Relaxed structures from a DFT study of Au on Si's site at the Frank partial of vacancy type in Si (Fd-3m)

They can include metastable forms and reference structures, such as a clean host or a free molecule. Learned potentials proposed many of the starting structures, and made any amorphous part.

The defect in the dipole's cell (AuSi615, charge -1), relaxed in r2SCAN:
616
Lattice="21.269 -20.057 -2.2998 19.0102 20.057 1.6686 0 0 15.3992" pbc="T T T"
Si 31.852 -7.059 -0.555
Si 34.03 -6.057 -0.576
Si 34.032 -3.665 -0.597
Si 29.588 -3.17 -0.559
Si 36.263 -2.791 -0.607
Si 22.991 -13.386 -0.358
Si 23.026 -11.035 -0.365
Si 29.712 -10.602 -0.447
Si 25.254 -10.166 -0.395
Si 25.289 -7.808 -0.397
Si 20.747 -7.29 -0.362
Si 27.476 -6.81 -0.435
Si 20.749 -4.981 -0.361
Si 27.507 -4.437 -0.421
Si 22.954 -4.205 -0.376
Si 18.613 -1.135 -0.381
Si 18.426 -17.277 -0.328
Si 20.7 -16.525 -0.338
Si 20.735 -14.174 -0.335
Si 16.183 -13.316 -0.294
Si 16.202 -10.953 -0.29
Si 18.484 -10.335 -0.327
Si 18.506 -8.015 -0.338
Si 14.022 -6.874 -0.292
Si 14.041 -4.541 -0.33
Si 16.348 -4.166 -0.349
Si 22.843 -1.919 -0.334
Si 24.977 -1.113 -0.307
Si 11.762 -9.703 -0.188
Si 11.732 -7.317 -0.16
Si 24.957 1.151 -0.186
Si 7.356 -6.048 -0.081
Si 27.26 1.355 -0.052
Si 7.389 -3.631 -0.039
Si 9.659 -2.883 -0.046
Si 2.804 -0.381 0.049
Si 7.307 0.439 0.134
Si 9.545 -0.348 0.243
Si 30.784 0.356 1.152
Si 30.745 -3.923 1.348
Si 32.916 -2.877 1.334
Si 13.187 -1.365 1.27
Si 33.006 -0.436 1.26
Si 39.688 -0.379 1.317
Si 37.44 0.394 1.299
Si 30.729 -6.342 1.386
Si 15.466 -1.137 1.423
Si 30.62 2.924 1.365
Si 32.888 3.659 1.379
Si 32.92 6.082 1.416
Si 26.366 -13.26 1.539
Si 26.396 -10.884 1.525
Si 28.577 -9.886 1.486
Si 28.615 -7.499 1.479
Si 24.127 -7.138 1.535
Si 24.132 -4.809 1.546
Si 26.321 -3.86 1.526
Si 19.65 -1.916 1.54
Si 15.441 1.128 1.521
Si 28.556 7.378 1.497
Si 28.521 9.759 1.528
Si 21.851 -17.288 1.586
Si 24.111 -16.491 1.575
Si 17.314 -14.123 1.623
Si 24.136 -14.128 1.565
Si 19.591 -13.422 1.595
Si 19.623 -11.083 1.593
Si 21.877 -10.315 1.565
Si 15.11 -10.09 1.643
Si 21.901 -7.982 1.561
Si 15.111 -7.745 1.626
Si 17.402 -7.237 1.589
Si 17.428 -4.939 1.575
Si 19.649 -4.223 1.565
Si 12.968 -3.651 1.593
Si 21.803 -1.15 1.586
Si 21.756 1.151 1.644
Si 17.549 1.948 1.591
Si 23.964 4.182 1.642
Si 26.266 4.567 1.63
Si 26.272 6.905 1.608
Si 21.789 8.04 1.65
Si 21.8 10.359 1.649
Si 24.081 10.983 1.616
Si 24.092 13.345 1.628
Si 12.836 -10.641 1.717
Si 26.106 -1.565 1.672
Si 23.912 1.905 1.716
Si 17.365 4.226 1.672
Si 12.776 4.417 1.737
Si 19.565 5.005 1.66
Si 19.551 7.312 1.672
Si 14.992 7.804 1.713
Si 15.021 10.164 1.717
Si 17.248 11.042 1.688
Si 17.273 13.395 1.688
Si 19.529 14.187 1.667
Si 19.553 16.538 1.676
Si 21.828 17.293 1.666
Si 8.412 -6.989 1.829
Si 10.658 -6.363 1.79
Si 10.662 -3.945 1.837
Si 12.801 6.795 1.753
Si 10.562 10.594 1.769
Si 3.97 -3.549 1.915
Si 6.242 -2.799 1.903
Si 3.987 2.8 1.949
Si 10.693 3.142 1.933
Si 6.224 3.658 1.938
Si 6.236 6.052 1.911
Si 8.416 7.051 1.878
Si 6.187 -0.387 2.033
Si 27.723 0.141 1.992
Si 3.947 0.407 1.986
Si 10.566 0.677 2.226
Si 29.721 -0.68 2.976
Si 12.612 -0.118 3.138
Si 36.279 -2.79 3.246
Si 36.325 -0.395 3.227
Si 34.098 0.404 3.202
Si 31.865 -7.07 3.306
Si 34.038 -6.055 3.275
Si 34.047 -3.659 3.259
Si 29.597 -3.151 3.251
Si 34.026 2.822 3.292
Si 36.294 3.569 3.277
Si 29.625 3.978 3.338
Si 29.714 -10.604 3.405
Si 27.481 -6.798 3.414
Si 27.513 -4.42 3.429
Si 16.474 -1.898 3.362
Si 14.231 1.582 3.44
Si 29.623 6.401 3.39
Si 31.867 7.026 3.357
Si 18.429 -17.276 3.53
Si 20.702 -16.525 3.515
Si 20.735 -14.174 3.517
Si 22.992 -13.385 3.493
Si 23.026 -11.033 3.486
Si 18.479 -10.341 3.523
Si 25.255 -10.161 3.455
Si 18.498 -8.022 3.512
Si 25.291 -7.801 3.453
Si 20.738 -7.297 3.489
Si 20.734 -4.99 3.49
Si 14.04 -4.543 3.518
Si 16.348 -4.166 3.499
Si 22.935 -4.215 3.478
Si 22.771 -1.934 3.534
Si 18.62 -1.137 3.454
Si 18.572 1.163 3.51
Si 25.18 7.773 3.537
Si 25.173 10.119 3.532
Si 27.444 10.682 3.467
Si 16.179 -13.322 3.557
Si 16.197 -10.959 3.56
Si 14.021 -6.877 3.557
Si 24.879 -1.112 3.586
Si 20.719 1.933 3.559
Si 27.322 3.68 3.565
Si 13.979 3.865 3.635
Si 20.662 4.239 3.577
Si 16.169 4.818 3.608
Si 22.879 4.957 3.567
Si 16.161 7.144 3.628
Si 22.893 7.257 3.567
Si 18.387 7.994 3.602
Si 18.402 10.327 3.607
Si 20.655 11.1 3.58
Si 13.904 13.256 3.644
Si 20.678 13.439 3.586
Si 16.129 14.135 3.618
Si 22.955 14.144 3.561
Si 16.145 16.499 3.614
Si 18.403 17.3 3.605
Si 11.759 -9.711 3.659
Si 11.73 -7.322 3.689
Si 24.85 1.154 3.694
Si 11.666 7.488 3.691
Si 11.701 9.877 3.687
Si 13.88 10.88 3.651
Si 7.355 -6.044 3.768
Si 7.387 -3.629 3.81
Si 9.659 -2.882 3.804
Si 9.558 6.318 3.801
Si 2.808 -0.381 3.902
Si 0.559 0.392 3.883
Si 27.125 1.387 3.857
Si 7.362 2.874 3.866
Si 9.546 3.888 3.852
Si 7.305 0.439 3.986
Si 9.544 -0.348 4.095
Si 30.729 0.362 4.935
Si 13.198 -1.366 5.119
Si 32.961 -0.426 5.085
Si 30.723 -6.328 5.226
Si 30.733 -3.896 5.183
Si 32.909 -2.868 5.178
Si 39.693 -0.379 5.175
Si 37.448 0.395 5.166
Si 30.611 2.908 5.227
Si 32.88 3.654 5.233
Si 28.576 -9.885 5.334
Si 28.615 -7.495 5.327
Si 15.479 -1.137 5.271
Si 32.914 6.075 5.268
Si 28.554 7.356 5.34
Si 21.848 -17.288 5.44
Si 24.109 -16.492 5.426
Si 24.135 -14.129 5.415
Si 19.587 -13.425 5.446
Si 26.365 -13.26 5.389
Si 19.619 -11.085 5.443
Si 26.395 -10.883 5.374
Si 21.874 -10.317 5.414
Si 21.897 -7.984 5.41
Si 17.396 -7.241 5.44
Si 24.123 -7.138 5.384
Si 17.421 -4.943 5.426
Si 24.124 -4.811 5.395
Si 19.639 -4.226 5.417
Si 26.312 -3.86 5.372
Si 12.97 -3.65 5.442
Si 19.613 -1.92 5.398
Si 15.448 1.128 5.365
Si 17.558 1.946 5.433
Si 28.521 9.746 5.371
Si 17.308 -14.126 5.475
Si 15.106 -10.094 5.493
Si 15.107 -7.749 5.476
Si 26.07 -1.569 5.525
Si 21.754 -1.149 5.451
Si 21.702 1.151 5.507
Si 17.367 4.224 5.521
Si 23.949 4.189 5.496
Si 26.253 4.571 5.489
Si 19.566 5.003 5.508
Si 26.265 6.906 5.458
Si 19.551 7.31 5.52
Si 21.789 8.038 5.497
Si 21.799 10.358 5.498
Si 17.25 11.041 5.538
Si 24.079 10.984 5.464
Si 24.091 13.346 5.477
Si 17.276 13.394 5.539
Si 19.531 14.187 5.518
Si 19.555 16.538 5.527
Si 21.829 17.292 5.517
Si 12.832 -10.645 5.567
Si 10.659 -6.362 5.638
Si 23.841 1.918 5.595
Si 12.778 4.415 5.585
Si 12.804 6.792 5.601
Si 14.994 7.801 5.563
Si 15.023 10.161 5.568
Si 10.568 10.585 5.624
Si 8.412 -6.987 5.674
Si 10.664 -3.944 5.686
Si 8.417 7.049 5.729
Si 3.969 -3.55 5.767
Si 6.241 -2.799 5.754
Si 27.683 0.134 5.84
Si 3.942 0.406 5.843
Si 3.986 2.799 5.801
Si 10.694 3.141 5.782
Si 6.224 3.657 5.788
Si 6.237 6.051 5.762
Si 6.184 -0.387 5.886
Si 10.572 0.675 6.075
Si 29.707 -0.668 6.782
Si 12.62 -0.117 6.986
Si 31.864 -7.072 7.143
Si 34.034 -6.051 7.121
Si 34.037 -3.653 7.108
Si 29.587 -3.142 7.093
Si 36.269 -2.789 7.094
Si 36.289 -0.393 7.075
Si 34.05 0.402 7.052
Si 36.283 3.565 7.129
Si 16.471 -1.898 7.222
Si 34.01 2.819 7.15
Si 29.619 3.971 7.202
Si 29.617 6.395 7.242
Si 31.861 7.022 7.209
Si 22.988 -13.387 7.342
Si 23.024 -11.035 7.335
Si 29.715 -10.606 7.25
Si 25.254 -10.162 7.304
Si 25.29 -7.802 7.3
Si 20.734 -7.3 7.339
Si 27.479 -6.796 7.261
Si 20.729 -4.994 7.34
Si 27.508 -4.417 7.273
Si 22.927 -4.218 7.328
Si 18.616 -1.136 7.324
Si 14.241 1.583 7.289
Si 27.443 10.685 7.308
Si 18.412 -17.279 7.384
Si 20.692 -16.529 7.366
Si 20.73 -14.177 7.367
Si 16.171 -13.325 7.407
Si 16.193 -10.961 7.411
Si 18.475 -10.343 7.373
Si 18.495 -8.024 7.362
Si 14.021 -6.875 7.406
Si 14.041 -4.542 7.368
Si 16.347 -4.166 7.351
Si 22.743 -1.939 7.384
Si 24.844 -1.115 7.435
Si 18.55 1.164 7.369
Si 20.689 1.936 7.425
Si 27.315 3.675 7.414
Si 20.658 4.242 7.431
Si 22.874 4.963 7.424
Si 22.889 7.262 7.419
Si 25.176 7.781 7.386
Si 25.171 10.124 7.38
Si 20.655 11.098 7.43
Si 20.677 13.438 7.438
Si 22.954 14.143 7.412
Si 11.759 -9.705 7.508
Si 11.731 -7.319 7.538
Si 24.821 1.15 7.54
Si 13.98 3.865 7.485
Si 16.171 4.815 7.458
Si 16.163 7.142 7.479
Si 11.669 7.481 7.54
Si 18.389 7.993 7.453
Si 11.707 9.867 7.538
Si 18.402 10.326 7.458
Si 13.883 10.88 7.5
Si 13.908 13.258 7.496
Si 16.133 14.135 7.47
Si 16.15 16.499 7.47
Si 18.407 17.3 7.458
Si 7.357 -6.048 7.618
Si 7.389 -3.632 7.66
Si 9.661 -2.884 7.654
Si 0.543 0.391 7.748
Si 27.092 1.382 7.703
Si 7.363 2.873 7.716
Si 9.548 3.886 7.701
Si 9.56 6.315 7.651
Si 2.798 -0.381 7.76
Si 7.309 0.438 7.834
Si 9.547 -0.349 7.943
Si 30.651 0.338 8.783
Si 32.898 -0.426 8.942
Si 30.728 -3.917 9.018
Si 32.892 -2.868 9.027
Si 13.191 -1.365 8.97
Si 39.653 -0.379 9.036
Si 37.385 0.391 9.035
Si 30.725 -6.338 9.062
Si 15.47 -1.137 9.126
Si 30.586 2.897 9.098
Si 32.857 3.647 9.088
Si 32.905 6.071 9.121
Si 26.365 -13.261 9.237
Si 26.395 -10.885 9.222
Si 28.577 -9.889 9.179
Si 28.616 -7.502 9.169
Si 24.122 -7.14 9.231
Si 24.125 -4.812 9.241
Si 26.308 -3.858 9.217
Si 15.444 1.128 9.224
Si 28.549 7.381 9.18
Si 28.518 9.761 9.213
Si 21.848 -17.289 9.286
Si 24.109 -16.492 9.274
Si 17.302 -14.13 9.325
Si 24.135 -14.129 9.264
Si 19.582 -13.428 9.295
Si 19.618 -11.087 9.292
Si 21.872 -10.319 9.263
Si 15.111 -10.085 9.342
Si 21.897 -7.985 9.258
Si 15.111 -7.742 9.326
Si 17.401 -7.236 9.29
Si 17.426 -4.939 9.277
Si 19.645 -4.223 9.27
Si 12.969 -3.65 9.292
Si 19.632 -1.917 9.262
Si 21.779 -1.148 9.325
Si 17.554 1.947 9.297
Si 23.952 4.191 9.348
Si 26.253 4.584 9.333
Si 26.264 6.917 9.303
Si 21.8 10.359 9.35
Si 24.082 10.982 9.316
Si 24.092 13.344 9.328
Si 12.837 -10.634 9.415
Si 26.05 -1.568 9.356
Si 21.697 1.152 9.36
Si 23.834 1.919 9.447
Si 17.366 4.225 9.374
Si 12.778 4.415 9.437
Si 19.565 5.004 9.363
Si 19.552 7.311 9.373
Si 14.994 7.802 9.413
Si 21.79 8.039 9.351
Si 15.023 10.162 9.419
Si 17.249 11.041 9.39
Si 17.274 13.395 9.393
Si 19.53 14.187 9.37
Si 19.553 16.539 9.382
Si 21.827 17.292 9.37
Si 8.413 -6.99 9.526
Si 10.659 -6.363 9.489
Si 10.664 -3.945 9.536
Si 12.804 6.792 9.454
Si 10.568 10.585 9.465
Si 3.971 -3.551 9.617
Si 6.243 -2.801 9.603
Si 3.987 2.799 9.65
Si 10.694 3.141 9.632
Si 6.225 3.657 9.637
Si 6.237 6.051 9.61
Si 8.418 7.048 9.576
Si 6.189 -0.388 9.734
Si 27.676 0.115 9.656
Si 3.949 0.406 9.689
Si 10.568 0.676 9.925
Si 29.644 -0.717 10.635
Si 12.613 -0.118 10.838
Si 29.562 -3.161 10.903
Si 36.25 -2.787 10.949
Si 31.849 -7.056 11.001
Si 34.023 -6.049 10.972
Si 34.02 -3.654 10.961
Si 36.199 -0.392 10.953
Si 33.908 0.395 10.959
Si 33.977 2.82 11.015
Si 36.261 3.558 10.981
Si 29.712 -10.602 11.101
Si 25.287 -7.811 11.146
Si 27.474 -6.815 11.103
Si 27.512 -4.447 11.106
Si 16.468 -1.897 11.073
Si 14.232 1.582 11.143
Si 29.634 4.036 11.06
Si 29.611 6.433 11.076
Si 31.862 7.039 11.058
Si 18.417 -17.281 11.225
Si 20.694 -16.528 11.212
Si 20.73 -14.177 11.214
Si 22.988 -13.389 11.191
Si 23.023 -11.037 11.183
Si 18.487 -10.329 11.223
Si 25.251 -10.168 11.152
Si 18.507 -8.012 11.212
Si 20.746 -7.29 11.19
Si 20.744 -4.983 11.192
Si 14.041 -4.541 11.219
Si 16.348 -4.166 11.202
Si 22.946 -4.21 11.181
Si 18.613 -1.135 11.175
Si 18.562 1.165 11.228
Si 25.182 7.775 11.243
Si 25.174 10.12 11.233
Si 27.446 10.681 11.163
Si 16.187 -13.298 11.256
Si 16.208 -10.941 11.259
Si 14.022 -6.874 11.257
Si 22.806 -1.928 11.252
Si 24.922 -1.104 11.32
Si 20.705 1.936 11.288
Si 27.334 3.717 11.255
Si 13.979 3.865 11.337
Si 20.662 4.242 11.284
Si 16.169 4.817 11.31
Si 22.879 4.962 11.277
Si 16.162 7.144 11.33
Si 22.893 7.261 11.272
Si 18.388 7.994 11.304
Si 18.402 10.327 11.308
Si 13.879 10.883 11.349
Si 20.656 11.099 11.281
Si 13.899 13.261 11.346
Si 20.678 13.438 11.288
Si 16.124 14.139 11.322
Si 22.956 14.143 11.262
Si 16.137 16.504 11.323
Si 18.396 17.3 11.31
Si 11.761 -9.705 11.359
Si 11.732 -7.318 11.389
Si 24.834 1.164 11.388
Si 11.666 7.488 11.391
Si 11.7 9.878 11.389
Si 7.357 -6.048 11.468
Si 7.389 -3.632 11.51
Si 9.661 -2.884 11.504
Si 27.104 1.428 11.497
Si 9.559 6.319 11.501
Si 2.803 -0.382 11.601
Si 0.551 0.39 11.584
Si 7.363 2.874 11.565
Si 9.547 3.889 11.55
Si 7.309 0.438 11.684
Si 9.546 -0.348 11.793
Au 30.476 0.502 12.606
Si 13.188 -1.365 12.821
Si 30.702 -6.316 12.925
Si 30.701 -3.885 12.867
Si 32.884 -2.874 12.888
Si 32.746 -0.456 12.893
Si 39.672 -0.38 12.865
Si 37.415 0.39 12.851
Si 30.604 2.973 12.933
Si 32.854 3.711 12.94
Si 28.574 -9.886 13.032
Si 28.607 -7.499 13.023
Si 15.467 -1.137 12.976
Si 32.93 6.108 12.969
Si 28.557 7.373 13.041
Si 21.849 -17.289 13.133
Si 24.11 -16.492 13.123
Si 24.135 -14.129 13.113
Si 19.589 -13.422 13.145
Si 26.364 -13.26 13.087
Si 19.624 -11.081 13.142
Si 26.394 -10.885 13.073
Si 21.878 -10.313 13.114
Si 21.907 -7.979 13.109
Si 17.405 -7.234 13.14
Si 24.136 -7.134 13.082
Si 17.429 -4.937 13.127
Si 24.149 -4.804 13.093
Si 19.649 -4.221 13.119
Si 26.347 -3.854 13.058
Si 12.969 -3.651 13.142
Si 19.634 -1.916 13.106
Si 15.441 1.128 13.073
Si 17.55 1.948 13.146
Si 28.521 9.755 13.072
Si 17.311 -14.123 13.17
Si 15.115 -10.081 13.193
Si 15.114 -7.739 13.177
Si 26.252 -1.545 13.189
Si 21.781 -1.147 13.163
Si 21.73 1.153 13.221
Si 17.365 4.226 13.224
Si 23.963 4.192 13.2
Si 26.267 4.571 13.195
Si 19.566 5.005 13.213
Si 26.273 6.907 13.164
Si 19.552 7.312 13.223
Si 21.79 8.039 13.201
Si 21.801 10.358 13.2
Si 17.248 11.042 13.238
Si 24.082 10.982 13.166
Si 24.093 13.344 13.178
Si 17.273 13.395 13.24
Si 19.529 14.187 13.218
Si 19.552 16.538 13.228
Si 21.827 17.291 13.217
Si 12.841 -10.628 13.269
Si 10.659 -6.363 13.339
Si 23.874 1.92 13.313
Si 12.776 4.417 13.286
Si 12.802 6.794 13.303
Si 14.992 7.804 13.263
Si 15.021 10.164 13.268
Si 10.561 10.596 13.321
Si 8.413 -6.99 13.377
Si 10.663 -3.945 13.387
Si 27.952 0.194 13.403
Si 8.416 7.051 13.426
Si 3.971 -3.55 13.465
Si 6.242 -2.8 13.452
Si 3.948 0.406 13.536
Si 3.987 2.799 13.498
Si 10.693 3.143 13.482
Si 6.225 3.658 13.487
Si 6.236 6.052 13.46
Si 6.188 -0.388 13.583
Si 10.567 0.678 13.775
Si 29.909 -0.745 14.608
Si 12.611 -0.117 14.687
Si 34.039 0.395 14.719
Si 36.284 -0.395 14.768
Si 34.004 2.821 14.826
Si 36.278 3.566 14.824
Si 16.468 -1.898 14.92
Si 29.65 4.039 14.879
Si 31.872 7.046 14.909
Si 14.23 1.583 14.992
Si 29.625 6.434 14.956
Si 27.446 10.682 15.015
Si 18.561 1.164 15.073
Si 20.705 1.935 15.13
Si 27.36 3.678 15.116
Si 20.663 4.241 15.132
Si 22.88 4.962 15.123
Si 22.893 7.261 15.122
Si 25.181 7.776 15.091
Si 25.174 10.121 15.083
Si 20.655 11.099 15.13
Si 20.678 13.438 15.136
Si 22.955 14.143 15.111
Si 13.978 3.867 15.185
Si 16.167 4.818 15.159
Si 16.161 7.145 15.179
Si 11.665 7.488 15.24
Si 18.387 7.995 15.152
Si 11.7 9.877 15.237
Si 18.402 10.327 15.157
Si 13.878 10.883 15.198
Si 13.899 13.26 15.191
Si 16.125 14.137 15.168
Si 16.139 16.501 15.165
Si 18.398 17.299 15.155
Si 0.553 0.391 15.427
Si 7.362 2.874 15.415
Si 9.546 3.889 15.401
Si 9.558 6.319 15.35
